compound  system  functional  remark  ⁹¹Zr dipolar hyperfine term T (A∥ = a_iso + 2T) [MHz]
baddeleyite (ZrO2)  F interstitial adjacent to O-site F, charge -1, spin 1/2, on the O site with 3 Zr at a mean 2.09 Å, about C1 symmetry, nucleus: Zr with 7 O at 2.05 to 2.21 Å, 4.08 Å from the atom with the most spin  r²SCAN on HSE06 geometries  hardly checked against measurements for such a metal; the orbital term is left out, and may be large; the isotropic part lacks core polarization; in a test radical the isotropic part was over 25% off the all-electron value  0.65